TlPu2Cl6 (P-31m) / r²SCAN+rVV10 / density ρ: 5.07 g/cc
Li6I5Br (C2/m) / r²SCAN+rVV10 / conduction-band effective mass at 4° from the a axis: 0.33 m_e / me* along b: 0.35 m_e / electron mass 4° off the ab-plane normal: 0.47 m_e
Pd2AgAu3In3 (P-62m) / r2SCAN meta-GGA / mean Bader charge on palladium atoms: -0.39 e / mean Bader charge on silver atoms: 0.05 e / mean Bader charge on gold atoms: -0.48 e / mean Bader charge on indium atoms: 0.72 e
Sc2Pt2InGa3 (Cm) / r2SCAN meta-GGA / elastic stiffness C11: 211 GPa / elastic stiffness C12: 83.5 GPa / elastic stiffness C13: 82.2 GPa / elastic stiffness C22: 201 GPa / elastic stiffness C23: 115 GPa / elastic stiffness C33: 145 GPa
Ca3Sn2O7 (Cmc2_1) / r2SCAN meta-GGA / 5s-projected electron count per Sn site in the occupied bands: 0.7 / Sn 5s-band center vs. VBM (occupied states): -6.10 eV / 5p-projected electron count per Sn site in the occupied bands: 0.9 / Sn 5p-band center vs. VBM (occupied states): -3.23 eV / 2p-projected electron count per O site in the occupied bands: 5.2 / O 2p-band center vs. VBM (occupied states): -1.37 eV
Cu2Te3 (C2/m) / r²SCAN+rVV10 / real part of the relative permittivity at 633 nm: -13 / imaginary part of the relative permittivity at 633 nm: 15
C6H14I4N2O2Zn (P-1) / r²SCAN+rVV10 / electric field gradient Vzz at Zn: 1.37 ×10²¹ V/m² / (Vxx − Vyy)/Vzz at the Zn site: 0.38 / Zn quadrupolar coupling magnitude: 4.06 MHz / highest nuclear quadrupole resonance frequency of zinc: 1.18 MHz
TaIrSe4 (Cm) / r²SCAN+rVV10 / hole effective mass mh* at 15° from the (100) normal: 0.84 m_e / effective mass of holes in the b direction: 1.1 m_e / mh* (15° from c): 2.6 m_e
CuAsTe3 (Cmc21) / r²SCAN+rVV10 shifted to the HSE06 gap / calculated E_onset − Eg: 0.30 eV / E_onset (direct absorption, α = 10/μm): 0.84 eV / direct absorption coefficient at 589 nm: 69 per μm / ideal solar cell efficiency for a 0.5 μm thick absorber with direct absorption only: 3.0 %
C12H14CdCl4N2 (P2_1/c) / r²SCAN+rVV10 / CBM effective mass: 8.60 m_e
Na2InO2F (Pmmn) / r2SCAN meta-GGA / electron DOS effective mass: 0.47 m_e / effective conduction band density of states (300 K): 8e+18 cm^-3 / CB1–CB2 separation: 2.30 eV / mh: 1.4 m_e / hole DOS mass mdh: 4.9 m_e / 300 K effective density of valence-band states NV: 2.8e+20 cm^-3
Ba2CuAuN (P4/mmm) / r²SCAN+rVV10 / mean Bader atomic volume of barium: 25.8 Å3 / mean Bader atomic volume of copper: 18.4 Å3 / mean Bader atomic volume of gold: 34.3 Å3 / mean Bader atomic volume of nitrogen: 15.1 Å3